DFT results

- GaAl$_2$InO$_6$ in R3: PBEsol Debye temperature derived from elastic moduli 656.7 K
- In$_5$As$_3$Sb$_2$ in Cm: PET-MAD-S 1.6 (machine-learned potential) Debye temperature derived from elastic moduli 214.8 K
- Na4MoWO8 in F-43m: PET-MAD-S 1.6 (machine-learned potential) Debye temperature derived from elastic moduli 371.9 K
- Na$_3$Li$_3$Cl$_4$Br$_2$ in C2/m: PET-MAD-S 1.6 (machine-learned potential) Debye temperature derived from elastic moduli 297.3 K